First-principles data

- NiCs2Br5 (I4mm, no. 107): GGA-PBEsol (remark: doubtful: the gap is so narrow that the bands may be inverted) directionally averaged hole effective mass (harmonic mean) 1.306 m_0